DFT results

Ba4Ca3MgGe4 [Pm, no. 6] by HSE06 -> average distance between Ca and its 4 nearest neighbours 3.113 Å, average distance between Mg and its 4 nearest neighbours 3.030 Å